| compound | system | theory | remark | lg(k_fwd/s⁻¹) at 200 °C | lg(k_fwd/s⁻¹) at 300 °C | lg(k_fwd/s⁻¹) at 400 °C |
|---|---|---|---|---|---|---|
| the reaction SiH2I2* → SiH2I* + I* on Si-terminated Mo3Si(110) precovered with 3.0 CO per nm² | 1.35 nm² cell | harmonic transition-state theory on rev-vdW-DF2 | this method missed its lab check on clean surfaces' barriers; it may split as it lands | 10.9 | 11.2 | 11.4 |
| Ta(CH3)3Cl2* dissociation into Ta(CH2)(CH3)2Cl2* and H* on Al-terminated Al3Ta(110) with 7.2 preadsorbed Cl atoms per nm² | A = 1.4 nm² | harmonic transition-state theory on optB88-vdW//rev-vdW-DF2 | the same calculation in rev-vdW-DF2 missed its lab check on clean surfaces' barriers; the surface itself rearranges; the layer rearranges into a lower form than its reference; the layer has a lower arrangement that the search missed; counts from the reactant's rearranged layer; may include a further rebuilding of the surface; a lower path may have been missed; may be too fast, as any rise to the separated fragments isn't counted | -3.7 | -0.8 | 1.3 |
| the reaction CHCHC* → CHC* + CH* on Ru/Si-terminated CsCl-type RuSi(110) precovered with 14.4 Si per nm² | 0.97 nm² cell | harmonic transition-state theory on optB88-vdW//rev-vdW-DF2 | the same calculation in rev-vdW-DF2 missed its lab check on clean surfaces' barriers; the barrier may be far too high, as the path may not begin at the reactant's lowest pose; the surface itself rearranges | -7.7 | -4.1 | -1.5 |
| elementary step Mo(C6H6)2(ads) → Mo(cyclo[CCHCHCHCHCH])(C6H6)(ads) + H(ads) on Mo(321) precovered with 10.8 NH nm⁻² | A = 1.67 nm² | harmonic transition-state theory on rev-vdW-DF2 | this method missed its lab check on clean surfaces' barriers; an adsorbed state may be short-lived; it may split as it lands; may be too fast, as any rise to the separated fragments isn't counted | 7.0 | 7.9 | 8.6 |